[HSE06//r²SCAN+rVV10] 4H-SiC(000-1), with one H on each top C atom, after adsorbing 3.1 HCl per nm², reaction HCl(g) → HCl(surface, split or whole), 0.98 nm² cell (remark: r2SCAN+rVV10 missed its lab check on metals; a rebuilt layer, which a real surface needn't reach; on the hexagonally stacked one of this polytype's two terraces): mean reaction energy (from zero up to this coverage) = -0.48 eV, mean reaction energy (from 2.0 per nm² up to this coverage) = -1.06 eV
[HSE06-D3(BJ)//r²SCAN+rVV10 with a CCSD(T) cluster correction] H-terminated Ge(111) with one H per top-layer Ge atom, etch step (*Ge)GeH2F + H(g) → *Ge• + GeH3F(g) (H• breaking the last Ge-Ge back bond), cell area 1.25 nm² (remark: not checked against measurements): adsorption energy before reaction (negative if bound) = 0.00 eV, reaction energy (from the separated reactants to the separated products) = -0.92 eV, reaction energy (from the separated reactants to the adsorbed products, before desorption) = -1.17 eV, desorption energy of the gaseous product = 0.26 eV
[harmonic transition-state theory on r²SCAN+rVV10//rev-vdW-DF2] RuF5* → RuF4* + F* on Ru(0001) precovered with 4.9 C2H5/nm², simulation cell of 1.02 nm² in the surface plane (remark: the same calculation in rev-vdW-DF2 missed its lab check on clean surfaces' barriers; the layer rearranges into a higher form than its reference, and a lower one may exist; the layer has a lower arrangement that the search missed; the search may have missed a lower arrangement of the layer; may be too fast, as any rise to the separated fragments isn't counted; further bonds break past the saddle): log10 of the forward rate constant in s⁻¹ (200 °C) = 8.8, log10 of the forward rate constant in s⁻¹ (300 °C) = 9.6, log10 of the forward rate constant in s⁻¹ (400 °C) = 10.2
[binary-encounter-Bethe (BEB) theory on G0W0 levels//ωB97X-D3(BJ)] gaseous RhCp(PF3), name: (cyclopentadienyl)(trifluorophosphine)rhodium (remark: not checked against measurements; a ground state's spin is unsure): total electron-impact ionization cross section at 50 eV = 23.2 Å², total electron-impact ionization cross section at 70 eV = 24.9 Å², total electron-impact ionization cross section at 100 eV = 24.8 Å², total electron-impact ionization cross section at 200 eV = 20.5 Å², total electron-impact ionization cross section at 500 eV = 12.5 Å², total electron-impact ionization cross section at 1000 eV = 7.68 Å²
[r²SCAN-D4/SMD//B3LYP-D4] H3PO4 attack on cluster-modeled low-k organosilicate (Si(CH3)(OH)2-OSiH3) in water with Si-O bond rupture, 1 extra explicit H2O, etchant concentration 1 mol/L, stepwise via adduct (remark: this method missed its lab check; the change with temperature is unreliable): log10 of the Eyring rate per bond in s⁻¹ (80 °C, 1 mol/L of etchant) = -1.6, log10 of the Eyring rate per bond in s⁻¹ (160 °C, 1 mol/L of etchant) = -0.7
[r²SCAN on HSE06 geometries] gallium mononitride, pair made of Be at the Ga position and F at an interstitial site, charge -1, spin 1/2, about Cs symmetry, nucleus: N with 3 Ga at 1.87 to 1.92 Å and 1 F at 2.05 Å, with the most spin (remark: in a test radical the isotropic part was over 25% off the all-electron value): isotropic ¹⁴N hyperfine coupling a = 57.5 MHz, axial ¹⁴N hyperfine coupling b (A∥ = a + 2b) = 38.5 MHz
[r²SCAN+rVV10] (100) silicon with a 2×1 dimer reconstruction and every dimer atom singly F-terminated, etch step F2(g) → F (on a further Si) + F (on the site's neighbour Si), with the surface's P-Si and Si-Si parted (the first reaction of F2 near the Si-Si back bond of (*Si)2(*SiF)SiF; doped with P; P in place of a subsurface Si, two bonds from the site), in-plane cell area of 1.18 nm² (remark: this method missed its lab check on barriers; another bond may react more easily; for very heavy doping, and the dopant's effect is uncertain by about 0.1 eV; no saddle was found): activation barrier (from the start of the path) = 0.00 eV
[hybrid DFT (HSE06)] an adatom of Au on free-standing monolayer TiS3 (remark: depends on the cell's size; not checked against measurements): formation energy when neutral (from fcc Au) = 1.97 eV